Simulation summary

With r²SCAN, we obtain for Eu2LiSbO6 (space group R3, rhombohedral) a ΔEf of -2.48 eV per atom.